DFT results

gaseous Mo(O)Me, name: methyloxomolybdenum / ωB97M-V//ωB97X-D3(BJ) / Mo 5s share of the orbital emptied by vertical ionization: 39 % / Mo 4d share of the orbital emptied by vertical ionization: 35 % / O 2p share of the orbital emptied by vertical ionization: 16 % / share of the orbital emptied by vertical ionization that lies outside the free atoms' occupied shells: 9 % / root-mean-square radius of the orbital emptied by vertical ionization: 1.6 Å